Simulation summary

DD-r²SCAN predicts that interstitial Mo in monoclinic HfO<sub>2</sub> (space group P2<sub>1</sub>/c, No. 14) (ground-state structure at each charge state q) (remark: not checked against measurements) has a trap level E<sub>t</sub> − E<sub>v</sub> (2+/+) of 4.16 eV, a pressure dependence of the (+2/+1) level above E<sub>V</sub>, d(E<sub>T</sub> − E<sub>V</sub>)/dP of 58 meV/GPa and a pressure coefficient of the (+2/+1) transition level relative to the conduction band, as depth below the CBM of -50 meV/GPa.
DD-r²SCAN predicts that an O–Cl defect pair (O<sub>i</sub>–Cl<sub>C</sub>) in 4H-SiC (space group P6<sub>3</sub>mc, No. 186) (ground-state structure at each charge state q) (remark: its two charges lie on unlike sites or axes; not checked against measurements) has a trap level E<sub>t</sub> − E<sub>v</sub> (3+/+) of 0.67 eV, a pressure dependence of the (+3/+1) level above E<sub>V</sub>, d(E<sub>T</sub> − E<sub>V</sub>)/dP of -5 meV/GPa and a pressure coefficient of the (+3/+1) transition level relative to the conduction band, as depth below the CBM of 8 meV/GPa.
HSE06 gives interstitial N in α-quartz SiO2 (space group P3221) (remark: a lower state may be missing; the host's gap may be too narrow; this method missed its lab check) a trap level E<sub>t</sub> − E<sub>v</sub> (−/3−) of 6.28 eV and a trap depth E<sub>c</sub> − E<sub>t</sub> (−/3−) of 1.54 eV.
DD-RSH-CAM predicts that B at the O position in LiNbO3-type LiTaO<sub>3</sub> (remark: an unsure finite-size correction) has a trap level E<sub>t</sub> − E<sub>v</sub> (5+/3+) of 4.80 eV and a trap depth E<sub>c</sub> − E<sub>t</sub> (5+/3+) of 1.82 eV.
G₀W₀@r²SCAN + r²SCAN+rVV10 relaxation energies gives I on S's site in 2H-MoS2 (space group P63/mmc) (remark: not converged with the cell's size; not checked against measurements) a trap level E<sub>t</sub> − E<sub>v</sub> (+/0) of 1.00 eV.
r²SCAN gives N on O's site in amorphous In-Ga-Zn oxide (In:Ga:Zn = 3:2:1) (at an O site originally bonded to Ga at 1.87 Å, Zn at 2.04 Å, Zn at 2.09 Å, In at 2.10 Å) (remark: a learned potential made the glass; not checked against measurements, and a related check on crystals missed; one site in one model; includes a lasting rearrangement of the glass) a trap level E<sub>t</sub> − E<sub>v</sub> (+/−) of 0.51 eV.
r²SCAN with HSE06 band edges predicts that Cr at the Ga position in hexagonal GaN (remark: less sure for a partly filled d or f shell; the host's gap may be too narrow; this method missed its lab check) has a trap level E<sub>t</sub> − E<sub>v</sub> (+/0) of 2.37 eV and a trap depth E<sub>c</sub> − E<sub>t</sub> (+/0) of 0.84 eV.
DD-RSH-CAM gives Ba at the Ga position in β-Ga<sub>2</sub>O<sub>3</sub> (space group C2/m, No. 12) (4i site, CN = 4 (O), mean d = 1.85 Å) (remark: the host's gap may be too wide; this method missed its lab check) a trap level E<sub>t</sub> − E<sub>v</sub> (2+/−) of 2.74 eV and a trap depth E<sub>c</sub> − E<sub>t</sub> (2+/−) of 3.00 eV.
DD-RSH-CAM predicts that Rh on La's site in hexagonal La2O3 (space group P-3m1) (remark: less sure for a partly filled d or f shell; r2SCAN misplaces the host's 4f levels; a charge may not be stable; the host's gap may be too wide) has a trap level E<sub>t</sub> − E<sub>v</sub> (2+/+) of 1.70 eV, a trap depth E<sub>c</sub> − E<sub>t</sub> (2+/+) of 4.59 eV, a trap level E<sub>t</sub> − E<sub>v</sub> (+/0) of 1.90 eV and a trap depth E<sub>c</sub> − E<sub>t</sub> (+/0) of 4.38 eV.
dielectric-dependent range-separated hybrid r²SCAN gives vanadium substituting for W next to a vacancy of Se in an isolated, free-standing 2H-WSe<sub>2</sub> monolayer (remark: such values missed their lab check) a trap level E<sub>t</sub> − E<sub>v</sub> (+/0) of 0.14 eV, a trap depth E<sub>c</sub> − E<sub>t</sub> (+/0) of 2.44 eV, a charge-state transition energy E(+1/0) on the absolute vacuum scale of -5.63 eV, a trap level E<sub>t</sub> − E<sub>v</sub> (0/−) of 0.88 eV, a trap depth E<sub>c</sub> − E<sub>t</sub> (0/−) of 1.70 eV and a charge-state transition energy E(0/-1) on the absolute vacuum scale of -4.89 eV.
dielectric-dependent range-separated hybrid r²SCAN predicts that In_ad on free-standing ML 2H-MoTe<sub>2</sub> (remark: the defect holds the carrier little better than the perfect sheet does; a charge is only barely stable; such values missed their lab check) has a trap level E<sub>t</sub> − E<sub>v</sub> (0/−) of 1.77 eV, a trap depth E<sub>c</sub> − E<sub>t</sub> (0/−) of 0.14 eV and a charge-state transition energy E(0/-1) on the absolute vacuum scale of -3.63 eV.
G₀W₀@r²SCAN + r²SCAN relaxation energies gives Mo on Al's site in alpha-Al2O3 (space group R-3c) (remark: less sure for a partly filled d or f shell; a charge may not be stable; the host's gap may be too narrow; not converged with the cell's size; not checked against measurements) a trap level E<sub>t</sub> − E<sub>v</sub> (2−/3−) of 8.80 eV.
r²SCAN with HSE06 band edges predicts that F at the As position in zincblende GaAs (space group F-43m, No. 216) (remark: spin-orbit coupling matters here, and is left out) has a trap level E<sub>t</sub> − E<sub>v</sub> (2+/0) of 0.45 eV and a trap depth E<sub>c</sub> − E<sub>t</sub> (2+/0) of 0.91 eV.
r²SCAN gives O interstitial in low-density amorphous InGaZnO<sub>4</sub> (5.24 g/cm³) (at a site where it rests at charge 0 as a peroxide ion, with O bonded to Zn at 1.96 Å, Zn at 2.10 Å, In at 2.23 Å, and O bonded to Zn at 2.01 Å, In at 2.32 Å) (remark: a learned potential made the glass; not checked against measurements, and a related check on crystals missed; one site in one model) a trap level E<sub>t</sub> − E<sub>v</sub> (0/2−) of 0.70 eV.
HSE06 + a hydrogenic model with r²SCAN's band mass gives B on O's site in cubic SrTiO3 (space group Pm-3m) (remark: the host's gap is unsure) a trap level E<sub>t</sub> − E<sub>v</sub> (+/0) of 3.33 eV and a trap depth E<sub>c</sub> − E<sub>t</sub> (+/0) of 0.00 eV.
DD-RSH-CAM predicts that Ga on Si's site in Si2ON2 (space group Cmc21) (remark: a lower state may be missing; the host's gap may be too wide; this method missed its lab check) has a trap level E<sub>t</sub> − E<sub>v</sub> (+/0) of 1.09 eV, a trap depth E<sub>c</sub> − E<sub>t</sub> (+/0) of 7.01 eV, a trap level E<sub>t</sub> − E<sub>v</sub> (0/−) of 1.86 eV, a trap depth E<sub>c</sub> − E<sub>t</sub> (0/−) of 6.25 eV, a trap level E<sub>t</sub> − E<sub>v</sub> (−/3−) of 7.47 eV and a trap depth E<sub>c</sub> − E<sub>t</sub> (−/3−) of 0.64 eV.
HSE06 predicts that As at the O position in rutile GeO<sub>2</sub> (remark: the host's gap may be too narrow; not checked against measurements) has a trap level E<sub>t</sub> − E<sub>v</sub> (3+/+) of 2.59 eV, a trap depth E<sub>c</sub> − E<sub>t</sub> (3+/+) of 1.22 eV, a trap level E<sub>t</sub> − E<sub>v</sub> (+/0) of 2.68 eV, a trap depth E<sub>c</sub> − E<sub>t</sub> (+/0) of 1.13 eV, a trap level E<sub>t</sub> − E<sub>v</sub> (0/−) of 3.48 eV and a trap depth E<sub>c</sub> − E<sub>t</sub> (0/−) of 0.32 eV.
r²SCAN+rVV10 with spin–orbit coupling gives Ni on Mo's site in free-standing monolayer 2H-MoSe2 (remark: such values missed their lab check) a trap level E<sub>t</sub> − E<sub>v</sub> (−/2−) of 1.80 eV, a trap depth E<sub>c</sub> − E<sub>t</sub> (−/2−) of -0.33 eV and a charge-state transition energy E(-1/-2) on the absolute vacuum scale of -3.68 eV.
DD-RSH-CAM predicts that B at the O position in zircon-type HfSiO<sub>4</sub> (remark: an unsure finite-size correction) has a trap level E<sub>t</sub> − E<sub>v</sub> (5+/3+) of 3.92 eV and a trap depth E<sub>c</sub> − E<sub>t</sub> (5+/3+) of 4.95 eV.
r²SCAN predicts that a vacancy–B defect pair (V<sub>Al</sub>–B<sub>Al</sub>) in 2H-AlN (ground-state structure at each charge state q) (remark: not checked against measurements) has a trap level E<sub>t</sub> − E<sub>v</sub> (2−/3−) of 2.52 eV, a pressure dependence of the (-2/-3) level above E<sub>V</sub>, d(E<sub>T</sub> − E<sub>V</sub>)/dP of 10 meV/GPa and a pressure coefficient of the (-2/-3) transition level relative to the conduction band, as depth below the CBM of 32 meV/GPa.
HSE06 gives Ir at the Si position in tetragonal GeSi<sub>3</sub> (space group P-4m2, No. 115) (chemically ordered alloy, 1c position with a first shell of 4 Si at a mean radius of 2.36 Å) (remark: spin-orbit coupling matters here, and is left out; less sure for a partly filled d or f shell; this method missed its lab check) a trap level E<sub>t</sub> − E<sub>v</sub> (+/0) of 0.45 eV, a trap depth E<sub>c</sub> − E<sub>t</sub> (+/0) of 0.47 eV, a trap level E<sub>t</sub> − E<sub>v</sub> (0/−) of 0.71 eV and a trap depth E<sub>c</sub> − E<sub>t</sub> (0/−) of 0.22 eV.
HSE06 predicts that interstitial Ta in diamond cubic Si (ground-state structure at each charge state q) has a trap level E<sub>t</sub> − E<sub>v</sub> (0/−) of 0.97 eV, a pressure dependence of the (0/-1) level above E<sub>V</sub>, d(E<sub>T</sub> − E<sub>V</sub>)/dP of -17 meV/GPa and a pressure coefficient of the (0/-1) transition level relative to the conduction band, as depth below the CBM of -1 meV/GPa. Experiment gives Si (Fd-3m) a defect level below the conduction band of 0.22 eV (for Ta, acceptor, interstitial).
HSE06 gives substitutional N on the O site in amorphous In-Zn-O (In:Zn = 5:1) (on a threefold-coordinated O site with In neighbors at 2.06, 2.13 and 2.24 Å in the pristine host) (remark: a learned potential made the glass; not checked against measurements, and a related check on crystals missed; one site in one model; includes a lasting rearrangement of the glass) a trap level E<sub>t</sub> − E<sub>v</sub> (+/−) of 2.07 eV.
G₀W₀@r²SCAN + r²SCAN+rVV10 relaxation energies predicts that interstitial H in tellurobismuthite (Bi<sub>2</sub>Te<sub>3</sub>) (remark: a lower state may be missing; spin-orbit coupling matters here, and is left out; not converged with the cell's size; not checked against measurements) has a trap level E<sub>t</sub> − E<sub>v</sub> (+/−) of 0.62 eV.
DD-RSH-CAM gives interstitial Co in rhombohedral GeTe (remark: a lower state may be missing; spin-orbit coupling matters here, and is left out; less sure for a partly filled d or f shell; this method missed its lab check) a trap level E<sub>t</sub> − E<sub>v</sub> (2+/+) of 0.37 eV and a trap depth E<sub>c</sub> − E<sub>t</sub> (2+/+) of 0.18 eV.
rev-vdW-DF2 gives a vacancy of Sb in free-standing monolayer antimonene (buckled honeycomb) (remark: such values missed their lab check) a trap level E<sub>t</sub> − E<sub>v</sub> (0/−) of 1.12 eV, a trap depth E<sub>c</sub> − E<sub>t</sub> (0/−) of 0.10 eV and a charge-state transition energy E(0/-1) on the absolute vacuum scale of -3.83 eV.
HSE06 gives a vacancy–Ga defect pair (V<sub>Si</sub>–Ga<sub>Si</sub>) in zincblende SiGe (alloy with ordered site occupancy, spin-only moment 0 μ_B at charge state +1, 1 μ_B at charge state 0) (remark: the same atoms are lower as another defect) a trap level E<sub>t</sub> − E<sub>v</sub> (+/0) of 0.10 eV and a trap depth E<sub>c</sub> − E<sub>t</sub> (+/0) of 0.99 eV.
DD-r²SCAN predicts that S at the O position in m-ZrO<sub>2</sub> (O site, CN = 3 (Zr), d<sub>avg</sub> = 2.09 Å, M = 0 μB (q = +4), 1 μB (q = +3)) (remark: it has rearranged away from the named sites; one charge is never the lowest (negative U)) has a trap level E<sub>t</sub> − E<sub>v</sub> (4+/3+) of 2.62 eV and a trap depth E<sub>c</sub> − E<sub>t</sub> (4+/3+) of 3.39 eV.
DD-r²SCAN predicts that a vacancy of P in zinc-blende GaP (space group F-43m) (in its lowest form at each charge) (remark: not checked against measurements) has a trap level E<sub>t</sub> − E<sub>v</sub> (3+/+) of 0.15 eV, a pressure dependence of the (+3/+1) level above E<sub>V</sub>, d(E<sub>T</sub> − E<sub>V</sub>)/dP of -85 meV/GPa and a pressure coefficient of the (+3/+1) transition level relative to the conduction band, as depth below the CBM of 67 meV/GPa.
r²SCAN+rVV10 predicts that P on Se's site in free-standing monolayer 1T-SnSe2 (remark: one charge is never the lowest in HSE06 (negative U); such values missed their lab check) has a trap level E<sub>t</sub> − E<sub>v</sub> (0/−) of 0.58 eV, a trap depth E<sub>c</sub> − E<sub>t</sub> (0/−) of 0.52 eV and a charge-state transition energy E(0/-1) on the absolute vacuum scale of -5.75 eV.
HSE06 predicts that B replacing one P atom in isolated phosphorene (remark: a charge is only barely stable; such values missed their lab check) has a trap level E<sub>t</sub> − E<sub>v</sub> (0/−) of 1.52 eV, a trap depth E<sub>c</sub> − E<sub>t</sub> (0/−) of 0.07 eV and a charge-state transition energy E(0/-1) on the absolute vacuum scale of -3.94 eV.
r²SCAN with HSE06 band edges + a hydrogenic model with r²SCAN's band mass predicts that interstitial Zn in bixbyite In2O3 (space group Ia-3) (remark: a lower state may be missing; the host's gap may be too narrow) has a trap level E<sub>t</sub> − E<sub>v</sub> (2+/+) of 2.50 eV, a trap depth E<sub>c</sub> − E<sub>t</sub> (2+/+) of 0.10 eV, a trap level E<sub>t</sub> − E<sub>v</sub> (+/0) of 2.58 eV and a trap depth E<sub>c</sub> − E<sub>t</sub> (+/0) of 0.03 eV.